Computed values

1. Ag2Al2STe2Se (C2): r2SCAN meta-GGA average electron effective mass 0.19 m0
2. HfSeH2 (R-3m): LDA (VWN) average electron effective mass 0.45 m0